Simulation summary

ZrO2 in P42/nmc, interstitial Ti | r2SCAN (remark: this charge state isn't settled) | Bader charge on Ti for defect charge state q = +4 2.17 e | Bader charge on Ti for defect charge state q = +2 1.64 e | Bader charge on Ti for defect charge state q = +1 1.45 e | Bader charge on Ti for defect charge state q = 0 1.27 e
bare anatase TiO2(101), top Ti atom (originally bonded to 5 O) carrying 1 Me2amd (the surface has 1 H on its O atoms; Me2amd = N,N'-dimethylacetamidinate), 1.55 nm² cell | r2SCAN+rVV10 (remark: a state may be metastable) | q$_{Bader}$(Ti) 2.34 e | Q$_{Bader}$(ligands, total) -0.44 e | outward relaxation of the Ti atom 0.15 Å | d$_{min}$(Ti–surface) 1.86 Å | number of surface bonds retained by the Ti atom 5